PBEsol gives a neutral Al-on-In antisite defect (Al(In)) in InAl3N4 in #4 (32-atom supercell, referenced to the pure elements) a defect formation energy of -2.85 eV. r2SCAN gives a neutral Ga-on-Co antisite defect (Ga(Co)) in CrCo2GaC in #123 (30-atom supercell, referenced to the pure elements) (remark: doubtful) a defect formation energy of 1.77 eV. r2SCAN+SOC gives a neutral missing N atom (v(N)) in Hf3GaN in #63 (30-atom supercell, referenced to the pure elements) (remark: doubtful: it includes the strain energy of another functional's geometry) a defect formation energy of 4.62 eV. PET-OMAD-S+D3(BJ) (machine-learned potential) gives a neutral missing As atom (v(As)) (site 1 of 3) in In4GaAs5 in #119 (30-atom supercell, referenced to the pure elements) a defect formation energy of 2.02 eV.